DFT results

Compound & Space group & Theory & Result \\
\hline
C4H12Cl2PdS2 & P21/c & r²SCAN+rVV10 & Cl 3p PDOS per atom integrated over occupied states 5.5; barycentre of the filled part of the Cl 3p band referenced to the valence band edge E_v -1.70 eV \\
CaNpCl6 & R-3 & r²SCAN+rVV10 & Np magnetic moment 2.86 Bohr magnetons \\
Au2Cs3H6K & P-3m1 & r²SCAN+rVV10 & effective mass of holes in the a–b plane 0.85 m_e; c-axis hole effective mass 1.2 m_e \\
La3NiRh & C2/m & r2SCAN & small-sphere absorption in water over the 400–700 nm range 17 μm²/μm³; small-sphere absorption in water over the 700–1350 nm range 5.6 μm²/μm³ \\
Ge4LaMn4Y & P4/mmm & r2SCAN & maximum spin moment within an atomic sphere 3.61 Bohr magnetons; energy difference E_non-AM − E_AM between the most stable non-altermagnetic and altermagnetic orders -28 meV per magnetic atom \\
K3YU2S6 & C2/m & r²SCAN+rVV10 & S 3p PDOS per atom integrated over occupied states 4.8; barycentre of the filled part of the S 3p band referenced to the Fermi energy -3.92 eV \\
FeNiO5P & Pnma & r²SCAN+U & T_N 123 K; T_MF 351 K; Curie-Weiss temperature θ_CW -368 K \\
C13H8ClCuN5O & P2_1/m & r²SCAN+rVV10 & mean atoms-in-molecules (AIM) basin volume for Cu 11.0 Å³; mean atoms-in-molecules (AIM) basin volume for C 8.9 Å³; mean atoms-in-molecules (AIM) basin volume for O 17.0 Å³; mean atoms-in-molecules (AIM) basin volume for N 13.3 Å³; mean atoms-in-molecules (AIM) basin volume for H 5.9 Å³; mean atoms-in-molecules (AIM) basin volume for Cl 30.6 Å³ \\
Ba2CaZn6 & P6/mmm & r2SCAN & d_NN(Zn–Zn) 2.54 angstrom; Ca–Zn nearest-neighbor distance 3.37 angstrom; Ba–Zn nearest-neighbor distance 3.46 angstrom \\
NaSi2O4(OH)·H2O & Fdd2 & r2SCAN & CBM effective mass 0.51 m_e \\
Chevrel-phase Mo6NdS8 & - & r2SCAN & average Nd Bader charge 2.01 e; average Mo Bader charge 0.99 e; average S Bader charge -0.99 e \\
O8PuSc2Y & Cmmm & HSE06 & calculated min. direct gap 2.71 eV \\
AgTe2Tm & P-42_1m & r²SCAN+rVV10 shifted to the HSE06 gap & n(E ⊥ c) at 589 nm 3.74; c-axis refractive index at 589 nm 3.70 \\
MnNbO4 & C2/m & r²SCAN+U & bulk modulus divided by modulus of rigidity 2.89; longitudinal sound velocity v_L 6.84 km/s; transverse acoustic velocity 3.32 km/s; average sound speed v_avg 3.74 km/s; Debye temperature T_D 475 K; minimum lattice thermal conductivity 1.4 W/m·K \\
PRhY & P-6m2 & r2SCAN & small-sphere absorption in water over the 400–700 nm range 31 μm²/μm³; small-sphere absorption in water over the 700–1350 nm range 4.4 μm²/μm³ \\
Ba3Bi2O & Cmcm & r²SCAN+rVV10 & small-sphere absorption in water over the 400–700 nm range 18 μm²/μm³; small-sphere absorption in water over the 700–1350 nm range 15 μm²/μm³ \\